Calculated properties

the reaction Rh(acac)3* → Rh(CH3C(O)CHC(CH2)O)(acac)2* + H* on Rh(211) precovered with 5.6 NH per nm², 1.78 nm² cell, acac: acetylacetonate
functional: harmonic transition-state theory on r2SCAN+rVV10//rev-vdW-DF2
remark: the same calculation in rev-vdW-DF2 missed its lab check on clean surfaces' barriers; the slab's lower magnetic state isn't used; may be too fast, as any rise to the separated fragments isn't counted
200 °C forward rate constant, log10(k/s⁻¹): 7.2
300 °C forward rate constant, log10(k/s⁻¹): 8.0
400 °C forward rate constant, log10(k/s⁻¹): 8.5

reaction MoCpCl* → MoCl* + (Cp)* on Mo(110)
functional: harmonic transition-state theory on r2SCAN+rVV10//rev-vdW-DF2
remark: the same calculation in rev-vdW-DF2 missed its lab check on barriers; an adsorbate's ring lies on the surface, and has nearly left its metal
200 °C forward rate constant, log10(k/s⁻¹): 7.5
300 °C forward rate constant, log10(k/s⁻¹): 8.4
400 °C forward rate constant, log10(k/s⁻¹): 9.1